First-principles data

- stishovite (silica) (space group P4_2/mnm, No. 136): PBE+D3(BJ) total-energy difference E − E_Pna21 81.44 meV per atom
- cadmium iodide (CdI2), two-dimensional crystal: PBE+D2 (remark: doubtful: it includes the strain energy of another functional's geometry) E_f -0.7 eV atom⁻¹
- hexagonal silicon carbide (SiC) (space group P6_3mc, No. 186): DFT (PBEsol) me* 0.41 m₀; vs experiment: SiC (phase not stated): electron mass = 0.6 m_e (mean value)
- rhombohedral ordered InTe0.5Se0.5 (space group R3m, No. 160): r²SCAN+D3(BJ) mean atomic volume 33 Å^3/atom
- monoclinic ordered Sn0.5Si2Ge1.5C (space group Cm, No. 8): DFT (PBEsol) mean atomic volume 17 Å^3/atom
- hexagonal ZnAu (space group P6_3/mmc, No. 194), in the AuSn lattice: DFT (PBEsol) mean nearest-neighbour (NN) spacing 2.818 Å, avg. NN distance at the Zn site (6 neighbors) 2.859 Å
- orthorhombic Cu2CsI3 (space group Cmcm, No. 63): WC computed lowest direct bandgap 2.034 eV
- ScAsSe2Te, two-dimensional crystal: WC (remark: doubtful) ionization potential (IP) 6.3 eV
- trigonal GaAlSbBi (space group P3m1, No. 156): DFT (PBE) (remark: without LO-TO splitting) highest optical phonon frequency at Γ 299 cm-1
- trigonal GeSi5C6 (space group P3m1, No. 156), under 2 GPa pressure: DFT (PBE) computed E_gap 1.7 eV
- tetragonal W2Ta3C5 (space group I4/mmm, No. 139), -0.8% equibiaxial strain in (001): DFT (PBE) computed E_gap 0.0 eV
- rutile SnO2 (space group P42/mnm): DFT (r2SCAN) (remark: doubtful) hole effective mass mh* harmonically averaged over directions 1.421 m₀
- orthorhombic ordered Ga0.25Al0.75Sb (space group Pmm2, No. 25): DFT (r2SCAN) mean atomic volume 28 Å^3/atom
- triclinic H12CuGeN2O6 (space group P-1, No. 2): rev-vdW-DF2 mean atomic volume 7 Å^3/atom
- monoclinic ordered Mg0.5Cd0.25Hg0.25Te (space group Cm, No. 8), (001) in-plane biaxial strain of +1.5%, no out-of-plane cell relaxation: RPBE hole effective mass mh* harmonically averaged over directions 0.253 m₀, ΔE vs. the undeformed cell 3.511 meV per atom, avg. in-plane stress (+ = tension) 1.018 GPa
- hexagonal BeNaCsF4 (space group P6_3, No. 173): MS2 me* 0.58 m₀